| crystal | space group | theory | remark | H adsorption energy minus OH adsorption energy (RPBE) [eV] |
|---|---|---|---|---|
| orthorhombic Zr2Al3 | Fdd2, orthorhombic | RPBE | - | 1.07 |
| rhombohedral Ir2Ge3 | R-3c, rhombohedral | RPBE | −0.09 eV on another face | 0.14 |
| trigonal Rh3CuAl2 | P-3m1, trigonal | RPBE | −0.11 eV on another face | -0.31 |